r²SCAN run on tetragonal Ti5InBi2 (#140) finished: 3d-projected local density of states at the Fermi level per eV per titanium atom = 1.20, 5s-projected local density of states at the Fermi level per eV per indium atom = 0.003, 5p-projected local density of states at the Fermi level per eV per indium atom = 0.11, 6s-projected local density of states at the Fermi level per eV per bismuth atom = 0.007, 6p-projected local density of states at the Fermi level per eV per bismuth atom = 0.052
r²SCAN run on tetragonal CoPtSi4 (#123) finished: absorption cross section per unit volume of a small sphere in water from 400 to 700 nm = 14 μm²/μm³, absorption cross section per unit volume of a small sphere in water from 700 to 1350 nm = 9.6 μm²/μm³
r²SCAN run on tetragonal Hf5ZrRu4 (#123) finished: imaginary part of the dielectric constant due to interband transitions at 3 eV = 16, imaginary part of the dielectric constant due to interband transitions at 5 eV = 13
r²SCAN run on Zr4GaGe (I422) finished: bulk modulus B_0 = 119 GPa